DFT results

Q: What does DFT (r2SCAN) give for Ba2Pd2In3 (C2/m)?
A: The EFG tensor eigenvalue Vzz for Ba is -15.0 ×10²¹ V/m², the ηQ(Ba) is 0.53, the abs(CQ) for Ba is 85.5 MHz, the highest-frequency Ba NQR line is 44.7 MHz, the EFG tensor eigenvalue Vzz for Pd is 7.88 ×10²¹ V/m² and the ηQ(Pd) is 0.32.

Q: What does DFT (r2SCAN) give for monoclinic Ca3RhIn2 (C2/c, #15)?
A: The plasma energy ħω_p is 2.51 eV, the √⟨v_F²⟩ is 3.99 ×10⁵ m/s, the ρ·λ is 33.3 ×10⁻¹⁶ Ω m², the smallest principal plasma frequency is 2.13 eV, the max. plasma freq. is 2.93 eV and the ρ0λ along the best axis is 27.3 ×10⁻¹⁶ Ω m².

Task: estimate the DFT (r2SCAN) result for monoclinic Rb2GdGaSi4O12 (C2/c, #15).
Answer: electron effective mass at 14° from the c axis 0.51 m_e, electron mass parallel to the b-axis 0.57 m_e and effective mass of conduction electrons along a direction inclined 14° to the reciprocal lattice vector a* 0.59 m_e

Q: What does DFT (r2SCAN) give for orthorhombic Cu3TaSe2S2 (Cmm2, #35)?
A: The number of 3d electrons per copper atom in filled states is 9.7, the VBM-referenced center of mass of the occupied Cu 3d partial DOS is -2.15 eV, the number of 5d electrons per tantalum atom in filled states is 4.0, the number of 4p electrons per selenium atom in filled states is 4.6, the VBM-referenced center of mass of the occupied Se 4p partial DOS is -3.19 eV and the number of 3p electrons per sulfur atom in filled states is 4.6.